Calculated properties

Q: What does hybrid DFT (HSE06) give for Rb2BaSn2Te4 (C2/m)?
A: The average Rb-site bond length (14 nearest neighbors) is 4.178 Å.